With RPBE, we obtain for As2SiTeO8 (space group Pm) a directional harmonic mean hole mass ⟨1/m_h*⟩⁻¹ of 0.752 m₀.
Calculations on SiCO4 (space group P21) with rSCAN (remark: doubtful) yield a directional harmonic mean hole mass ⟨1/m_h*⟩⁻¹ of 2.649 m₀.
Calculations on Hg₂ZnTe₃ (space group C2, #5) (+1% [100] uniaxial strain) with LDA (remark: doubtful) yield a directional harmonic mean hole mass ⟨1/m_h*⟩⁻¹ of 0.481 m₀.
Calculations on ordered Sc₀.₄In₀.₄Al₀.₂N (space group R3m, #160) with revPBE yield a directional harmonic mean hole mass ⟨1/m_h*⟩⁻¹ of 0.580 m₀.
Calculations on ZrS₂ (space group P2₁/c, #14) (under uniaxial strain of +1.5% in the [001] direction, other dimensions fixed) with PBEsol yield a directional harmonic mean hole mass ⟨1/m_h*⟩⁻¹ of 0.419 m₀, an energy relative to the unstrained structure of 1.232 meV atom⁻¹ and a σ (uniaxial, tension positive) of 1.498 GPa.
With r2SCAN, we obtain for Hf₃Si₅C₈ (space group P4̄, #81) a directional harmonic mean hole mass ⟨1/m_h*⟩⁻¹ of 0.887 m₀.
With AM05, we obtain for AgBiO2 (space group C2/m) a directional harmonic mean hole mass ⟨1/m_h*⟩⁻¹ of 1.431 m₀.
Calculations on ordered Sn₀.₅Ge₀.₅S₂ (space group P3̄m1, #164) (under +2.25% shear between [112̄0] and [0001]) with rev-vdW-DF2 (remark: doubtful) yield a directional harmonic mean hole mass ⟨1/m_h*⟩⁻¹ of 0.979 m₀.
Calculations on ordered KTa₀.₅Nb₀.₅O₃ (space group R3m, #160) with r2SCAN (remark: doubtful) yield a directional harmonic mean hole mass ⟨1/m_h*⟩⁻¹ of 1.523 m₀.
Calculations on ordered GaP₀.₅As₀.₂₅Sb₀.₂₅ (space group Amm2, #38) with r2SCAN yield a directional harmonic mean hole mass ⟨1/m_h*⟩⁻¹ of 0.153 m₀, a G_Hill of 47.27 GPa, a Hill Young's modulus E_H of 116.5 GPa, a VRH Poisson's ratio of 0.232 and an empirically estimated Vickers hardness of 7.138 GPa.
Calculations on Li₂MgGeO₄ (space group C2/m, #12) with PBE+D3(BJ) (remark: doubtful) yield a directional harmonic mean hole mass ⟨1/m_h*⟩⁻¹ of 1.193 m₀.
With r2SCAN, we obtain for InPb₂NbO₆ (space group P4/mmm, #123) (remark: doubtful) a directional harmonic mean hole mass ⟨1/m_h*⟩⁻¹ of 0.675 m₀.
Calculations on beta-Si₃N₄ (space group P6₃/m, #176) (+1.5% isotropic strain within the (112̄0) plane) with PBEsol yield a directional harmonic mean hole mass ⟨1/m_h*⟩⁻¹ of 0.998 m₀, an energy relative to the unstrained structure of 6.642 meV atom⁻¹ and a mean biaxial stress (tension positive) of 6.806 GPa.
Calculations on AlYO₃ (space group P3m1, #156) with PBEsol yield a directional harmonic mean hole mass ⟨1/m_h*⟩⁻¹ of 1.360 m₀.
Calculations on Ge2SiN4 (space group P21/m) (+3% biaxial strain in the (001) plane) with PBE+D3(BJ) yield a directional harmonic mean hole mass ⟨1/m_h*⟩⁻¹ of 1.177 m₀.
Calculations on a sheet of GeCrTe3 (+1.2% biaxial strain in its plane) with PBE (remark: doubtful) yield a directional harmonic mean hole mass ⟨1/m_h*⟩⁻¹ of 0.263 m₀.